First-principles data

gaseous LaCl2(NCO) / PBE0-D3(BJ) / distance from the central La to the ligand Cl atom: 2.579 angstrom / distance from the central La to the ligand N atom: 2.258 angstrom / q(La) of the central atom, IAO: 1.27 e / Bader partial charge on the La centre: 2.15 e
gaseous LaCl2(OiPr) / PBE0-D3(BJ) / distance from the central La to the ligand Cl atom: 2.614 angstrom / distance from the central La to the ligand O atom: 2.072 angstrom / q(La) of the central atom, IAO: 1.21 e / Bader partial charge on the La centre: 2.12 e
gaseous LaCl3(C2H4), name: trichloro(ethylene)lanthanum / ωB97X-D3(BJ) / distance from central La to ligand Cl: 2.610 angstrom / distance from central La to ligand C: 3.000 angstrom / smallest C2H4-La-Cl angle: 90 degrees / largest C2H4-La-Cl angle: 95 degrees / θ_min(Cl–La–Cl): 119 degrees / widest Cl–La–Cl angle: 120 degrees